Computed values

| Crystal | Symmetry | Case | Functional | Remark | Result |
|---|---|---|---|---|---|
| bixbyite In2O3 | Ia-3, #206 | H_{i}–O_{i}, M_tot = 1 μ_B at q = 0, M_tot = 0 μ_B at q = -1 | DD-r2SCAN | one charge is never the lowest (negative U) | acceptor level (0/-1) above E_v 2.15 eV; acceptor level (0/-1) below E_c 1.37 eV |
| the reaction Si3H8* → SiH3SiH2SiH2* + H* on Ni/Si-terminated NiSi(111) precovered with 1.9 acac per nm² | - | 1.54 nm² cell, acac: acetylacetonate | harmonic transition-state theory on RPBE//rev-vdW-DF2 | - | lg(k_rev/s⁻¹) at 300 °C, site-normalised, unit coverages 2.4; log10(reaction probability per collision from the gas) at 300 °C, site blocking by the layer ignored -11.6 |
| HfSiO4 | I41/amd | Mg on Si's site, in the growth that favours it most, with chemical potentials relative to the elements of -5.03 eV for Mg and -7.1 eV for Si | r2SCAN with HSE06 band edges + a polaron self-interaction correction | not converged with the cell's size; not checked against measurements | charge-state -1 formation energy (E_F at the VB maximum) 6.54 eV |
| Rh transport along the (10-11)/[1-210] symmetric tilt grain boundary in hexagonal close-packed Ru | - | - | PBEsol | the same calculation in r2SCAN missed its lab check | energy of substitutional Rh relative to the lowest-energy Rh configuration there 0.00 eV; energy of the Rh–vacancy complex on Ru sites above the most stable Rh configuration there 2.03 eV |
| rhombohedral Sb2Te3 | R-3m, #166 | Pb_{Sb} | r2SCAN+rVV10 | - | QTAIM charge of the Pb atom with the defect in the -1 charge state 0.66 e |
| free-standing (110)-cut membrane of rutile-structured SnO2 (P42/mnm) comprising 6 cationic layers | - | 2×1 cell, bare, 1 Ti_Sn per 43 Å² cell, dopants in the second cation layer | r2SCAN+rVV10 | this method missed its lab check | Ti seg. energy vs. mid-film position (favorable when negative) -0.085 eV per Ti |
| SnO2 (P42/mnm) with As on 2.08% of the Sn sites (5.7×10²⁰ cm⁻³) | - | periodic array of neutral dopants, at the undoped r2SCAN lattice, no spin-orbit coupling | r²SCAN | the same calculation in HSE06 missed its lab check | c-axis optical effective mass of the undoped host at the same electron density in the rigid-band approximation 0.303 mₑ; optical effective mass normal to c of the undoped host at the same electron density in the rigid-band approximation 0.369 mₑ |
| BF(a) → B(a) + F(a) dissociation step on the Rh(100) facet | - | - | harmonic transition-state theory on r2SCAN+rVV10//rev-vdW-DF2 | the same calculation in rev-vdW-DF2 missed its lab check on barriers | log10 of the forward rate coefficient in s⁻¹ at 200 °C -4.6; log10 of the forward rate coefficient in s⁻¹ at 300 °C -1.6; log10 of the forward rate coefficient in s⁻¹ at 400 °C 0.6; lg(k_rev/s⁻¹) at 300 °C, site-normalised, unit coverages 5.2 |
| α-quartz GeO2 | P3121 | Al on Ge's site next to Y on Ge's site, charge 0 | r²SCAN | - | Bader effective charge of an individual O atom at a distance of 3.1 Å from the defect center -1.43 e; Bader effective charge of an individual O atom at a distance of 3.2 Å from the defect center -1.43 e; partial charge q from Bader analysis of one O atom 3.8 Å away from the defect center, the lower in signed value of 2 types there -1.41 e; Bader charge on a single O atom at 3.8 Å from the defect centre, the higher of 2 distinct values there -1.26 e; partial charge q from Bader analysis of one O atom 3.9 Å away from the defect center, the lower in signed value of 2 types there -1.31 e; Bader charge on a single O atom at 3.9 Å from the defect centre, the higher of 2 distinct values there -1.24 e |
| gas-phase conversion of ScHBr2 to ScH2Br via protonolysis by H2 with release of HBr | - | - | collision-limit rate theory on r2SCAN-D4//ωB97X-D3(BJ) | the same calculation in ωB97M-V missed its lab check on rates; no saddle was found, and the real rate may be far lower | upper bound on log10 k_HPL at 100 °C (k in cm³/molecule/s) -40.1; upper bound on log10 k_HPL at 200 °C (k in cm³/molecule/s) -33.3; upper bound on log10 k_HPL at 300 °C (k in cm³/molecule/s) -28.8; upper bound on log10 k_HPL at 400 °C (k in cm³/molecule/s) -25.7 |
| OH-terminated α-cristobalite SiO2(101) with 4.9 single Si-OH groups per nm² | - | band of the Si-O stretch of O bonded to Hf and Si (mixed with the Hf-O stretch of O bonded to Hf and Si; one mode per cell) at the reacting site after the step O-HfCl3* + H2Se → O-HfCl2(SeH)* + HCl (earlier: HfCl4 binds at O-H and loses Cl as HCl), 1.6 nm² per periodic cell | PBEsol | not checked against measurements; the product may have lower forms | infrared intensity I_⊥ (per cell, field perpendicular to the surface plane) 290 km/mol |
| Ru2Al3 | I4/mmm | V migration by the vacancy mechanism, on Ru's site, paired with a vacancy of Ru | optB86b-vdW on r2SCAN geometries | the same calculation in r2SCAN missed its lab check; an upper bound | Q at fixed vacancy concentration 2.99 eV |
| Si3N4-on-silicon system with (001) substrate orientation | - | N atom (bonded to 1 H at 1.03 Å and 3 Si at 1.79 to 2.00 Å; bonded to the added H; 0.2 Å into the amorphous Si3N4 from the interface) at interstitial H (charge +1; 0.4 Å into the Si from the interface) in a stack | r2SCAN ΔSCF on HSE06 geometries | atoms' shifts narrowly missed their lab check; one small model of the interface | N 1s binding energy shift with respect to the same atom without the defect 2.27 eV |
| tetragonal SrTiO3 | I4/mcm | Cr on Ti's site, charge +1, spin 1/2, about C1 symmetry, nucleus: O with 1 Ti at 1.83 Å, 1 Cr at 2.11 Å and 4 Sr at 2.70 to 2.77 Å, 2.11 Å from the atom with the most spin | HSE06 | some of the distortion may be the host's own | ¹⁷O HFC principal value A_ii (lowest in magnitude) 0.23 MHz; oxygen-17 hyperfine interaction tensor eigenvalue with the middle absolute value 0.80 MHz; ¹⁷O A-tensor eigenvalue of largest magnitude -4.50 MHz; A_iso^core(¹⁷O) 0.42 MHz |
| antimony at the coincidence-lattice interface of copper (111) with the nitrogen-terminated (111) face of TiN | - | solute coverage 1 atom per 0.66 nm², 4:3 coincidence cell, 30° rotation, TiN strained -2.4% and -2.4% | RPBE | the same calculation in r2SCAN missed its lab check; an idealized interface, with no sites tried inside the TiN | Δ(2γ_int) per solute atom in the Rice-Wang model, solute on the Cu fracture surface (negative = embrittling) -1.59 eV |
| a-InZnO (In:Zn = 1:5) | - | O atom (neighbours Zn at 1.97 Å (which has 4 O), Zn at 1.98 Å (4 O), Zn at 1.99 Å (4 O), In at 2.10 Å (5 O); 3.58 Å from the defect) at an O vacancy (charge +2; the missing O was bonded to 1 In and 2 Zn; nearest metals In at 2.1 Å, Zn at 2.3 Å, Zn at 2.4 Å, Zn at 3.1 Å and Zn at 3.1 Å) | r2SCAN ΔSCF | not checked against measurements; a learned potential made the glass; without the cell's charged background, about 0.2 eV higher per unit of positive charge | ΔBE(O 1s) relative to the O mean in the defect-free film 0.10 eV |
| MoO2Cl2 adsorbed on the hydroxylated (-111) surface of monoclinic ZrO2 carrying 2.3 terminal OH, 2.3 bridging OH and 2.3 H2O per nm² | - | non-dissociative adsorption, θ = 0.75 nm⁻² | RPBE-D3//r2SCAN+rVV10 | not checked against measurements; a bond of the surface opens | adsorbate binding energy E_b (more negative = stronger binding) -1.54 eV |
| amorphous In-Ga oxide (In:Ga = 1:1) | - | Ga atom (bonded to 5 O; to 4 O without the defect; 3.20 Å from the defect) at an O vacancy (charge +2; the missing O was bonded to 1 In and 2 Ga; nearest metals Ga at 1.8 Å, In at 1.9 Å, Ga at 2.9 Å, Ga at 3.2 Å and In at 3.7 Å) | LAK on r2SCAN geometries | such values missed their lab check; a learned potential made the glass | ⁷¹Ga quadrupole coupling C_Q (eQV_zz/h) 14.8 MHz |
| dissociative electron attachment to gas-phase BCl2(NiPr2) producing BCl2⁻ and NiPr2 | - | - | ωB97M-V//ωB97X-D3(BJ) | not checked against measurements | thermodynamic threshold energy at 0 K 3.87 eV |
| AlN(10-10) surface, no adsorbates or surface termination groups | - | reaction MeOH → OMe* + H* (dissociative adsorption), in-plane supercell area 0.93 nm² | r2SCAN+rVV10 | this method missed its lab check on barriers | energy barrier measured from the adsorbed state 0.08 eV; relative energy of the transition state (zero = separated reactants) -1.55 eV; reverse reaction barrier 1.57 eV |
| reaction Ni(Me-amd)2* → Ni(Me-amd)* + Me-amd* on Al/Ni-terminated NiAl(110) precovered with 7.3 CH3 per nm² | - | 1.64 nm² cell, Me-amd: N,N'-dimethylacetamidinate | r2SCAN+rVV10//rev-vdW-DF2 | the same calculation in rev-vdW-DF2 missed its lab check on clean surfaces' barriers; any barrier to entering the layer is left out | apparent activation barrier, referenced to the gas-phase reactant -1.17 eV |
| amorphous In-Ga oxide (In:Ga = 1:2) | - | Ga atom (with a share of the trapped electrons; neighbours O at 1.88, 1.90 and 1.92 Å; nearest metal In at 2.60 Å; 2.47 Å from the defect) at interstitial H (charge -1; as a hydroxyl; nearest metals Ga at 2.5 Å, Ga at 2.6 Å, In at 2.8 Å, In at 3.0 Å and In at 3.1 Å) | LAK on r2SCAN geometries | such values missed their lab check; a learned potential made the glass; metals trap two of the electrons, and in HSE06 such forms are almost never as stable as charge +1; includes a lasting rearrangement of the glass; the sign means little, as η is near 1 | ⁷¹Ga quadrupole coupling C_Q (eQV_zz/h) 17.7 MHz; electric field gradient asymmetry parameter 0.99 |
| beta-Ga2O3 | C2/m | Cr on Ga's site, octahedral Ga site, neutral, 3 unpaired electrons | PBEsol (partly with r2SCAN force constants) + T-matrix | not checked against measurements; leaves out scattering by the defect's spin or reorientation | lowest resonant phonon-scattering frequency, sharp or broad, from the scattering phase shifts 5.0 THz |
| hydroxylated monoclinic HfO2(001), with 7.6 bridging OH per nm² | - | surface O atom (bonded to H and 2 Hf, and to Al of the adsorbate; 0.1 Å above the adsorbate-free surface's top heavy atom; one of 2 alike) beside reacted AlCl3 (split into AlCl2 (on Hf and O) and Cl (on Hf)), coverage 0.95 per nm² | r2SCAN on r2SCAN+rVV10 geometries | other products may be lower | net Bader charge of the oxygen atom in the ground state -1.45 e; Bader charge on O in the core-hole state, including the charge of the hole -0.90 e; CLS_max − CLS_min for O 1s over like atoms (initial state) 0.24 eV |
| amorphous In-Ga-Zn oxide (In:Ga:Zn = 2:3:1) | - | Ga atom (bonded to 4 O; 2.43 Å from the defect) at an O vacancy holding two H (charge +2; as one H on metal and a hydroxyl; the missing O was bonded to 1 In, 2 Ga and 1 Zn; nearest metals Ga at 1.8 Å, Ga at 2.3 Å, In at 2.4 Å, Zn at 2.8 Å and Ga at 3.4 Å) | LAK on r2SCAN geometries | such values missed their lab check; a learned potential made the glass | ⁷¹Ga quadrupole coupling C_Q (eQV_zz/h) 16.0 MHz |
| electron-induced heterolytic cleavage ZrCl3(OAc) → ZrCl2(OAc)⁺ + Cl⁻ in the gas phase | - | - | CCSD(T)//ωB97X-D3(BJ) | not checked against measurements | thermodynamic threshold energy at 0 K 7.96 eV |
| Si-site La near the a-La2O3/a-SiO2 interface | - | 6.1 Å from interface 1 in a-SiO2, coordinated by 4 O | HSE06 | one site in one model; shallow levels aren't counted | most stable charge state over the full E_F range of the a-La2O3 bandgap -1 e |
| HfZrO4 | Pc | C on O's site next to Sc on Hf's site, polar orthorhombic phase, Hf and Zr in alternate (001) planes, charge +2, spin 1/2, on the O site with 1 Hf and 2 Zr at a mean 2.11 Å, about C1 symmetry, nucleus: O with 2 Zr at 2.12 to 2.26 Å, 1 Sc at 2.15 Å and 1 Hf at 2.20 Å, 2.68 Å from the atom with the most spin | HSE06 | - | isotropic ¹⁷O HFCC -9.66 MHz; axial component of the ¹⁷O hyperfine tensor, (A∥ − A_iso)/2 -2.39 MHz; ¹⁷O nuclear quadrupole coupling e²Qq/h -1.37 MHz; asymmetry parameter η 0.44; spin-up minus spin-down electron count in the atom's Voronoi cell 0.017 electrons; s-orbital spin population in the atom's PAW sphere 0.001 electrons |
| adsorbate-free Cu(111) | - | C atom (bonded to 3 H and C) of intact adsorbed BuPO3H2, coverage 0.67 × 10¹⁴ cm⁻² | r2SCAN on r2SCAN+rVV10 geometries | - | net Bader charge of the carbon atom in the ground state 0.00 e; Bader charge on C in the core-hole state, including the charge of the hole -1.13 e; ΔN_Bader of the adsorbate (core-hole state minus ground state, overestimates charge transfer) 0.23 |
| V_O–2H complex near the interface of the HfO2/SiO2 stack with Si0.75Ge0.25(001) strained to Si | - | in a-SiO2, 0.9 Å from Si0.75Ge0.25/SiO2 interface 1 at the top Si0.75Ge0.25(001) surface | HSE06 | one site in one model; not checked against measurements | passivation energy ΔE_pass w.r.t. molecular H2 at E_F − E_VBM = E_g/2 in Si0.75Ge0.25 (< 0 if exothermic) -1.29 eV |
| exchange reaction Sn(CH3)4(g) + GeH4(g) → SnH(CH3)3(g) + GeH3CH3(g) | - | - | ωB97X-D3(BJ) | - | first reactant's reacting Sn–C bond length 2.14 angstrom; Sn–C Mayer bond order in the first reactant (reacting bond) 1.02; first reactant's Hirshfeld charge on tin 0.52 e; R_Ge–H (reacting bond in reactant 2) 1.53 angstrom; Mayer bond order of the second reactant's reacting germanium–hydrogen bond 0.96; Hirshfeld (stockholder) charge of germanium in the second reactant 0.24 e |
| single Si atom adsorbed on the (110) surface (Mo/Si termination) of C11b-structured MoSi2 | - | ideal bulk termination | RPBE | not checked against measurements; this ideal face wouldn't be stable in equilibrium; may not be converged with the cell's size | E_f^eff at 300 °C (relative to stoichiometric bulk) -0.38 eV |